Ga3Co8Fe4Ge (R-3m) by r²SCAN → strain at ultimate tensile strength (UTS) 20 %, σ_ideal (tension ∥ c) 26.2 GPa